Calculated properties

Within MACE-MPA-0 (machine-learned potential), Ga2SeTe2 (Imm2) (+3% biaxial strain in the (001) plane, other dimensions held) is found to have a strain energy E_s of 12.05 meV per atom and a mean in-plane normal stress in the tension-positive convention of 1.927 GPa. Within DFT-PBEsol, zinc-blende HgSe (F-43m) (+2% biaxial strain in the (110) plane, other dimensions held) is found to have a strain energy E_s of 7.888 meV per atom and a mean in-plane normal stress in the tension-positive convention of 2.105 GPa. Cd3Hg2S4Te (Imm2) (+3% equibiaxial strain in (100), other strain components zero) was studied in DFT-PBEsol, where its strain energy E_s equals 17.35 meV per atom and its mean in-plane normal stress in the tension-positive convention equals 3.236 GPa. Cs2SeF2Cl4 (I4/mmm) (+1.5% uniaxial strain along [110]) was studied in DFT (r2SCAN), where its strain energy E_s equals 0.263 meV per atom and its σ (uniaxial, tension positive) equals 0.195 GPa. Within DFT (r2SCAN), MgY3N (Pm-3m) (-1.5% biaxial strain in the (001) plane) is found to have a strain energy E_s of 5.094 meV per atom and a mean in-plane normal stress in the tension-positive convention of -2.413 GPa. Within PET-OMAD-S (machine-learned potential), Cu2InSn4 (R-3m) ((11-20) biaxial strain, ε = -1%) is found to have a strain energy E_s of 0.994 meV per atom and a mean in-plane normal stress in the tension-positive convention of -0.684 GPa. MgTe (R-3m) (-2% uniaxial strain along [11-20]) was studied in PET-OMat-S+D3(BJ) (machine-learned potential), where its strain energy E_s equals 1.679 meV per atom and its σ (uniaxial, tension positive) equals -0.794 GPa. CdCu2Se3SnTe (Cm) ((010) biaxial strain, ε = -1%) was studied in PET-OMAD-S+D3(BJ) (machine-learned potential), where its strain energy E_s equals 1.425 meV per atom and its mean in-plane normal stress in the tension-positive convention equals -0.956 GPa. Within MACE-MPA-0 (machine-learned potential), beta-BeO ((110) biaxial strain, ε = +1.5%) is found to have a strain energy E_s of 4.372 meV per atom and a mean in-plane normal stress in the tension-positive convention of 6.306 GPa. AlGaN3Sc (P3m1) (uniaxial [1-100] strain of +0.5%) was studied in DFT (r2SCAN), where its strain energy E_s equals 0.267 meV per atom and its σ (uniaxial, tension positive) equals 1.921 GPa. BN (P-6m2) (+1% uniaxial strain along [0001]) was studied in GFN1-xTB (tight binding), where its strain energy E_s equals 0.031 meV per atom and its σ (uniaxial, tension positive) equals 0.101 GPa. AlInS6Si2 (Cm) (uniaxial [100] strain of +2.4%) was studied in rVV10, where its strain energy E_s equals 1.565 meV per atom and its σ (uniaxial, tension positive) equals 0.911 GPa. Within DFT-PBEsol, zinc-blende CdS (F-43m) (shear strain of +4.5% between the [001] and [110] directions) is found to have a strain energy E_s of 4.105 meV per atom and a shearing stress of 1.185 GPa. Within DFT-PBEsol, AsSSn2 (R-3m) (uniaxial [11-20] strain of -2.4%) (remark: doubtful) is found to have a strain energy E_s of 1.667 meV per atom. CuInSiS4 (I-4) (+0.5% biaxial strain in the (001) plane) was studied in DFT-PBEsol, where its strain energy E_s equals 0.142 meV per atom and its mean in-plane normal stress in the tension-positive convention equals 0.215 GPa. Within optB86b-vdW, In2Si2O7 (C2/m) (-2.4% uniaxial strain along [010], other dimensions held) is found to have a strain energy E_s of 5.116 meV per atom and a σ (uniaxial, tension positive) of -5.250 GPa. Within PET-OMAD-S (machine-learned potential), I4InK2Na (P2/m) (uniaxial [010] strain of +0.75%) is found to have a strain energy E_s of 0.083 meV per atom and a σ (uniaxial, tension positive) of 0.087 GPa. Co2CuNb3 (P-3m1) (uniaxial [11-20] strain of -1%) was studied in MACE-MPA-0 (machine-learned potential), where its strain energy E_s equals 0.559 meV per atom and its σ (uniaxial, tension positive) equals -1.133 GPa. Within SCAN+rVV10, SnSi6C (P-42m) (+1.2% biaxial strain in the (001) plane) is found to have a strain energy E_s of 3.147 meV per atom and a mean in-plane normal stress in the tension-positive convention of 2.167 GPa. BrNaO6Ra2 (Fm-3m) (-1.5% equibiaxial strain in (001), other strain components zero) was studied in PET-MAD-S 1.6+D3(BJ) (machine-learned potential), where its strain energy E_s equals 4.126 meV per atom and its mean in-plane normal stress in the tension-positive convention equals -3.264 GPa. Within DFT-PBEsol, Si7Sn (P-4m2) (+2.4% equibiaxial strain in (001), other strain components zero) is found to have a strain energy E_s of 14.41 meV per atom and a mean in-plane normal stress in the tension-positive convention of 4.238 GPa. O6PbSnTi2 (Amm2) (+3.6% equibiaxial strain in (001), other strain components zero) was studied in DFT (r2SCAN), where its strain energy E_s equals 29.79 meV per atom and its mean in-plane normal stress in the tension-positive convention equals 8.998 GPa. CGeSn6 (P3m1) ((0001) biaxial strain, ε = +2.4%) was studied in PET-MAD-S 1.6 (machine-learned potential), where its strain energy E_s equals 7.827 meV per atom and its mean in-plane normal stress in the tension-positive convention equals 1.800 GPa. ScCoIr2B2 (Cccm) (-1% biaxial strain in the (010) plane) was studied in PET-OMat-S (machine-learned potential), where its strain energy E_s equals 3.550 meV per atom and its mean in-plane normal stress in the tension-positive convention equals -4.588 GPa. In5P3AsSb (Cm) (+2.25% biaxial strain in the (001) plane) was studied in DFT (r2SCAN), where its strain energy E_s equals 8.462 meV per atom and its mean in-plane normal stress in the tension-positive convention equals 2.111 GPa. Within PET-OMat-S (machine-learned potential), CdHg2Se5Zn2 (I-4m2) (+2% equibiaxial strain in (001), other strain components zero) is found to have a strain energy E_s of 6.567 meV per atom and a mean in-plane normal stress in the tension-positive convention of 1.813 GPa. Within DFT (r2SCAN), Ta4W (R-3m) (-3% uniaxial strain along [11-20]) (remark: doubtful) is found to have a strain energy E_s of 8.936 meV per atom. Cd4HgSTe4 (R3m) ((0001) biaxial strain, ε = +1.6%) was studied in MACE-MPA-0 (machine-learned potential), where its strain energy E_s equals 3.579 meV per atom and its mean in-plane normal stress in the tension-positive convention equals 1.014 GPa. Ga9NAs8 (P31m) (+2.4% biaxial strain in the (10-10) plane, other dimensions held) was studied in PET-MAD-S 1.6+D3(BJ) (machine-learned potential), where its strain energy E_s equals 12.58 meV per atom and its mean in-plane normal stress in the tension-positive convention equals 3.838 GPa. BrClCuLi4N (Imm2) ((010) biaxial strain, ε = -1%) was studied in PET-OMat-S+D3(BJ) (machine-learned potential), where its strain energy E_s equals 1.096 meV per atom and its mean in-plane normal stress in the tension-positive convention equals -1.202 GPa. SiTe2 (Ibam) ((001) biaxial strain, ε = -0.75%) was studied in vdW-DF3-opt1, where its strain energy E_s equals 0.397 meV per atom and its mean in-plane normal stress in the tension-positive convention equals -0.259 GPa. AlGa2N4Sc (Amm2) (uniaxial [100] strain of +1.5%) was studied in MACE-MPA-0 (machine-learned potential), where its strain energy E_s equals 1.841 meV per atom and its σ (uniaxial, tension positive) equals 3.216 GPa.